Computed values

LDA gives TlCuSe in P4/nmm, no. 129 a shear modulus (Hill average) of 9.00 GPa, a Young's modulus (Hill average) of 25.19 GPa, an elastic constant C11 of 67.65 GPa, an elastic constant C12 of 18.09 GPa, an elastic constant C13 of 38.36 GPa and an elastic constant C33 of 51.02 GPa.
PBEsol predicts that GdCuSTe in R$\bar{3}$m, no. 166 has a largest spin moment on one atom of 6.749 μB.
r2SCAN gives Pt2NiCu9 in Cmmm (+3% biaxial strain in the (001) plane) a volume of 12.2 Å³/atom.
rSCAN gives Nb4GaC2P in P-6m2 (remark: doubtful: it includes the strain energy of another functional's geometry) a formation energy of -0.81 eV/atom.
PBEsol predicts that Mn$_2$Co$_3$PtNi$_2$ in Pmm2, no. 25 (remark: without LO-TO splitting) has a highest zone-center phonon of 291 cm-1.
SCAN+rVV10 gives Co$_4$Ni$_3$Cu in P2/m, no. 10 a density of states within about 0.2 eV of the Fermi level of 0.732 states/eV per atom, a spin polarisation near the Fermi level of -61.46 % and a largest spin moment on one atom of 1.951 μB.
PET-MAD-S 1.6+D3(BJ) (machine-learned potential) predicts that Cs$_2$NaSbBr$_6$ in Fm$\bar{3}$m, no. 225 has a bulk modulus of 18 GPa.
HSE06 gives In$_4$Ga$_2$AlP$_7$ in R3m, no. 160 (uniaxial [1$\bar{1}$00] strain of +1%) a calculated band gap of 1.52 eV.